When planar-constrained hexagonal h-GaN with 25% of the cations replaced by Mg and 25% by Ti (relaxed lattice parameters and positions (zero stress), one Ga₂₄Mg₁₂Ti₁₂N₄₈ SQS, no configurational averaging) is calculated with DFT-LDA (remark: not checked against measurements), the total energy difference with respect to the wurtzite phase is 123.3 meV per formula unit.
When a Ga atom (neighbours O at 1.81, 1.93, 1.97, 1.98 and 2.00 Å; nearest metal Zn at 3.09 Å; 3.71 Å from the defect) at interstitial H (charge +1; as a hydroxyl; nearest metals Zn at 2.4 Å, Zn at 2.5 Å, In at 2.7 Å, Ga at 2.7 Å and Zn at 2.8 Å) in non-crystalline InGaZnO₄ formed by cooling at 3 kelvin per picosecond is calculated with LAK on r2SCAN geometries (remark: such values missed their lab check; a learned potential made the glass; includes a lasting rearrangement of the glass), the ⁷¹Ga quadrupole coupling C_Q (eQV_zz/h) is -3.3 MHz and the EFG asymmetry parameter η is 0.84.
We ran LAK on δ-Al₃Ni₂ (P3̄m1, No. 164) (remark: not checked against measurements) and found that its ρ₀λ product along a (constant mean free path approximation) is 12.7 ×10⁻¹⁶ Ω m², its resistivity–mean free path product for transport along c, constant-λ approximation is 21.5 ×10⁻¹⁶ Ω m² and its directionally averaged resistivity–mean free path product, constant-λ approximation is 14.7 ×10⁻¹⁶ Ω m².
We ran scalar-relativistic CCSD(T) on an isolated system of one neutral xenon atom and one neutral hafnium atom (lowest state found, classical two-body scattering using the repulsive portion of V(R), COM collision energy) (remark: not checked against measurements) and found that its momentum transfer cross-section σ_mt at a collision energy of 100 eV is 6.08 Å² and its momentum transfer cross-section σ_mt at a collision energy of 300 eV is 3.79 Å².
We ran r2SCAN meta-GGA on monoclinic (P21/c) HfO2 with Mg on 3.12% of the cation sites and compensating vacancies on 1.56% of the O sites (clamped to the polar phase's (111) plane at -2% biaxial strain, in its own lowest orientation, one quasi-random Hf31MgO63 cell) (remark: not checked against measurements; the monoclinic phase is strongly distorted) and found that its total energy difference with respect to the Pca2_1 ferroelectric film is -5.8 meV per formula unit.
We ran r2SCAN ΔSCF on an O atom (of a hydroxyl; neighbours In at 2.29 Å (which has 6 O), In at 2.34 Å (6 O), In at 2.43 Å (6 O); H at 0.974 Å; 0.97 Å from the defect) at interstitial H (charge +1; as a hydroxyl; nearest metals In at 2.6 Å, In at 2.7 Å, In at 2.7 Å, Ga at 2.9 Å and In at 3.0 Å) in amorphous In-Ga-Zn oxide (In:Ga:Zn = 10:1:1) (remark: a learned potential made the glass; without the cell's charged background, about 0.2 eV higher per unit of positive charge) and found that its O 1s chemical shift in binding energy, referenced to the average of all O sites in the defect-free film is 1.66 eV.
When m-ZrO₂ (space group P21/c) with substitutional La at 6.25% and Ti at 3.12% of cation sites plus charge-compensating vacancies at 1.56% of O sites (relaxed lattice parameters and positions (zero stress), one Zr₂₉La₂TiO₆₃ SQS, no configurational averaging) is calculated with r2SCAN+rVV10, the effective coordination number (ECN) of La is 6.7, the d_mean(La), bond length is 2.375 Å, the effective coordination number (ECN) of Zr is 6.6, the d_mean(Zr), bond length is 2.142 Å, the effective coordination number (ECN) of Ti is 5.2 and the d_mean(Ti), bond length is 1.963 Å.
We ran transition-state theory on optB88-vdW//r2SCAN+rVV10 on the reaction O-H* + SiMe3(NMe2) → O-SiMe3* + HNMe2 (SiMe3(NMe2) = (dimethylamino)trimethylsilane) on hexagonal La₂O₃(0001) surface with a hydroxyl density of 10.0 OH/nm² (surface cell area 1.20 nm², p = 10 Pa) (remark: r2SCAN+rVV10 missed its lab check on sticking probabilities; the slab has a lower form; the surface has many forms, and lower ones may exist) and found that its log₁₀ of the net reaction rate per surface site (s⁻¹) at 150 °C, side reactions ignored is -6.1, its log₁₀ of the net reaction rate per surface site (s⁻¹) at 250 °C, side reactions ignored is -5.6, its log₁₀ of the net reaction rate per surface site (s⁻¹) at 350 °C, side reactions ignored is -5.2 and its log₁₀ of the net reaction rate per surface site (s⁻¹) at 450 °C, side reactions ignored is -4.9.